First-principles data

Compound & Space group & System & Functional & Volume [Å³ per atom] \\
\hline
rhombohedral Zn$_4$S$_2$SeTe & R3m & - & vdW-DF3-opt2 & 23 \\
tetragonal Hf$_2$Pd$_3$Ag & P4mm & +0.5% uniaxial strain parallel to [001] & GGA-PBEsol & 17 \\